First-principles data

crystal; method; result
Ru (10-14) grain boundary with interstitial C at sites 1 and 2 and substitutional S at the tight site; PET-MAD (a learned potential); "segregation energy per point defect -1.00 eV; grain boundary energy (GBE) -0.187 J/m^2; excess volume 0.739 Å"
Li jump along Si(0)-Si(2+)-O in model A of the SiO2/Si(001) interface (entry 20, Si-Si distance 2.36 Å, Si-O-Si angle 139°) with a net charge of +1; PET-MAD (a learned potential); "hop reaction energy (E_FS − E_IS) -1.16 eV; migration energy 0.195 eV"
a-Co0.50Si0.50/Si interface model 2 with P_Si in plane 4 (site 1, 4 Si in the first shell); HSE06 + SOC; "energy change on segregation from the bulk -1.01 eV; ΔSBH for electrons -1.01 eV"
N hopping along O-Si⁴⁺-S(for O) in amorphous SiO2, model A (around 79: Si-O-Si 137° and 138°) at -3.0% strain; r2SCAN (VASP, on a learned potential's structure); "hop reaction energy (E_FS − E_IS) -2.04 eV; migration energy 1.59 eV"
a (10-14) grain boundary in Ru, second form, with its tight atom taken out, in a 2-fold cell; DFT (r2SCAN); "segregation energy per point defect -1.95 eV; grain boundary energy (GBE) 2.15 J/m^2; excess volume 0.290 Å; specific resistance 0.646 fΩ m²"
oxygen on the (110) face of iron subjected to -4.8% strain; PET-MAD (a learned potential); "O adatom adsorption energy (1/4 ML) -4.36 eV; adsorption energy E_ads of the O added between 1/4 and 1/2 ML -2.98 eV; incremental adsorption energy of O from 1/2 to 1 ML coverage -1.83 eV; out-of-plane O vibration frequency at 1/4 monolayer 620 1/cm"
In_Si at the a-Ti0.50Si0.50/Si interface (wide sample 1, layer 1, site 1, nearest neighbors: 2 Ti, 3 Si); r2SCAN (VASP, unrelaxed, spin orbit: False); "energy change on segregation from the bulk -0.673 eV; ΔSBH for electrons -0.0448 eV"
a Σ3 twist (110) grain boundary in Mo with S in hole 1 and its roomy atom taken out and its tight atom taken out; PET-MAD (a learned potential); "segregation energy per point defect -1.57 eV; excess volume 0.971 Å"
Cu Σ5(310) GB + V_Cu (tight site, ×4 cell); PET-MAD (a learned potential); "segregation energy per point defect -0.384 eV; grain boundary energy (GBE) 1.11 J/m^2; excess volume 0.348 Å"
oxygen on the (0001) face of hafnium subjected to -3% strain; r2SCAN (VASP, free layers: 2, layers: 4, spin orbit: False); "O adatom adsorption energy (1/4 ML) -6.41 eV; adsorption energy E_ads of the O added between 1/4 and 1/2 ML -6.17 eV; incremental adsorption energy of O from 1/2 to 1 ML coverage -5.35 eV; out-of-plane O vibration frequency at 1/4 monolayer 467 1/cm"
O on Rh/Ir/Rh(111) (ε = -2.5%); the mean of r2SCAN and BEEF-vdW; "O adatom adsorption energy (1/4 ML) -1.93 eV; adsorption energy E_ads of the O added between 1/4 and 1/2 ML -1.40 eV; incremental adsorption energy of O from 1/2 to 1 ML coverage -0.107 eV; adsorbate-induced work function change at 1/4 ML 0.71 eV; out-of-plane O vibration frequency at 1/4 monolayer 505 1/cm; energy of interchanging the first and second layers of the O-covered surface 0.20 eV atom⁻¹"
Ru (10-11) grain boundary with C segregated to interstitial sites 1 and 2; r2SCAN (our DFT code, relaxing); "segregation energy per point defect -0.431 eV; excess volume 0.989 Å; specific resistance 1.465 fΩ m²"
P_Ge at the a-Ti0.50(Si,Ge)0.50/Si0.5Ge0.5 contact (plane 3, site 4, 3 Ge + 1 Si neighbours, sample 4); a tunnelling model on HSE06 (VASP, unrelaxed); common logarithm of the specific contact resistance ρ_c in Ω·cm² -9.31
Σ13(510) Cu grain boundary with S at interstitial site 1 and vacancies at both the spacious site and the tight site; LDA (SIESTA, unrelaxed, minimal basis); specific resistance 0.7335 fΩ m²
C for Ge in the film (site 24, with 7 Ti as neighbours) at a contact of amorphous Ti0.50(Si,Ge)0.50 on Si0.5Ge0.5, wide sample 6; a tunnelling model on HSE06 + SOC; common logarithm of the specific contact resistance ρ_c in Ω·cm² -8.67
Σ = 13 (510) molybdenum grain boundary with B inserted into interstice 1; r2SCAN (VASP, on a learned potential's structure, coarse mesh); "segregation energy per point defect -3.68 eV; grain boundary energy (GBE) -0.393 J/m^2"
oxygen on a monolayer of Os on Ag(111) at -3% strain; the mean of r2SCAN and BEEF-vdW; "O adatom adsorption energy (1/4 ML) -3.49 eV; adsorption energy E_ads of the O added between 1/4 and 1/2 ML -3.18 eV; incremental adsorption energy of O from 1/2 to 1 ML coverage -2.04 eV; adsorbate-induced work function change at 1/4 ML -0.27 eV; out-of-plane O vibration frequency at 1/4 monolayer 373 1/cm; energy of interchanging the first and second layers of the O-covered surface 1.2 eV atom⁻¹"
S diffusion hop via Si⁰–Si³⁺–O at the SiO2/Si(111) interface (model E, entry 33, d(Si–Si) = 2.43 Å, ∠Si–O–Si = 131°); r2SCAN (VASP, relaxed); "formation energy with the atom's chemical potential taken in crystalline Si -2.75 eV; migration energy 4.60 eV"
Ga-on-Si substitution with 2 Ti, 2 Ge and 2 Si neighbours at the a-Ti0.33(Si,Ge)0.67-on-Si0.5Ge0.5 contact (layer 1, site 2, sample 4); PET-MAD (a learned potential, unrelaxed); energy change on segregation from the bulk -0.106 eV
sample 21 of the junction between Si0.5Ge0.5 and amorphous Ti0.50(Si,Ge)0.50 with Sb-for-Ge substitution in plane 1 (site 3, first coordination shell: 1 Ti, 3 Si); r2SCAN (VASP, relaxed, spin orbit: False); "energy change on segregation from the bulk -0.918 eV; ΔSBH for electrons 0.0743 eV; excess volume introduced by the dopant 15.8 Å3"
chemisorbed O on 1 ML Tc/Ru(0001); the mean of r2SCAN and BEEF-vdW; "O adatom adsorption energy (1/4 ML) -3.69 eV; adsorption energy E_ads of the O added between 1/4 and 1/2 ML -3.33 eV; incremental adsorption energy of O from 1/2 to 1 ML coverage -2.93 eV; adsorbate-induced work function change at 1/4 ML 0.20 eV; out-of-plane O vibration frequency at 1/4 monolayer 517 1/cm; energy of interchanging the first and second layers of the O-covered surface 0.25 eV atom⁻¹"
H hopping along Zn(for Si⁰)-Si³⁺-O at a Si(110)/SiO2 interface, model H (entry 52: Si-Si 2.31 Å, Si-O-Si 146°) at -2.0% strain with charge +1; PET-MAD (a learned potential); "formation energy referenced to the atom in crystalline Si and the host in the same charge state -1.56 eV; hop reaction energy (E_FS − E_IS) 1.29 eV"
a-Ti0.50Si0.50/Si interface model 14 with S_Si in plane 2 (site 1, 4 Si in the first shell); a tunnelling model on r2SCAN (our DFT code, on VASP's structure); common logarithm of the specific contact resistance ρ_c in Ω·cm² -9.27
S in a void of the film (site 3, with 3 Ti and 2 Si as neighbours) at a contact of amorphous Ti0.62(Si,Ge)0.38 on Si0.5Ge0.5, sample 4; r2SCAN (VASP, relaxed); "energy change on segregation from the bulk -4.28 eV; ΔSBH for electrons 0.0347 eV; excess volume introduced by the dopant 0.407 Å3"
Σ13(320) grain boundary in Mo with S in hole 1 and C in hole 2 and O in hole 3; PET-MAD (a learned potential); "segregation energy per point defect -2.19 eV; excess volume 0.601 Å"
In-on-Si substitution with 3 Ni, 2 Ge and 1 Si neighbours at the a-Ni0.50(Si,Ge)0.50-on-Si0.5Ge0.5 contact (layer 1, site 3, sample 3); r2SCAN (VASP, relaxed); "energy change on segregation from the bulk -0.769 eV; ΔSBH for electrons -0.00298 eV; excess volume introduced by the dopant 7.60 Å3"
As_Si at the a-Ti0.50Si0.50/Si interface (wide sample 1, layer 1, site 4, nearest neighbors: 3 Ti, 3 Si); HSE06 + SOC; "energy change on segregation from the bulk -0.613 eV; ΔSBH for electrons -0.0374 eV"
a Σ3 twist (110) grain boundary in Mo with S in hole 1 and C in hole 2; r2SCAN (CP2K, on a learned potential's structure); specific resistance 1.305 fΩ m²
Σ5(310) Mo GB co-doped with O (interstitial position 3 and compact substitutional position) and C (open substitutional position); LDA (SIESTA, unrelaxed, minimal basis); specific resistance 1.104 fΩ m²
substitutional Sn on Si site 1 (4 Si neighbors) in the film of the amorphous Ti0.33Si0.67/Si contact (sample 3); r2SCAN (VASP, relaxed); "energy change on segregation from the bulk -0.337 eV; ΔSBH for electrons 0.0321 eV; excess volume introduced by the dopant 8.40 Å3"
As for Si in plane 2 (site 1, with 1 Ge and 3 Si as neighbours) at a contact of amorphous Ti0.62(Si,Ge)0.38 on Si0.5Ge0.5, sample 3; PET-MAD (a learned potential, unrelaxed); energy change on segregation from the bulk -0.512 eV
Rh Σ11(113) with B_i at GB site 1; DFT (r2SCAN); "segregation energy per point defect -0.708 eV; grain boundary energy (GBE) -0.443 J/m^2; excess volume 0.485 Å; specific resistance 0.3522 fΩ m²"